{"formula": "glassy InGaZnO₄", "case": "O atom (bonded to 1 In, 1 Ga and 1 Zn at 1.85 to 2.13 Å), quenched sample no. 1, free of defects", "xc": "HSE06 on r2SCAN geometries", "remark": "such values missed their lab check; a learned potential made the glass", "¹⁷O C_Q [MHz]": 5.73}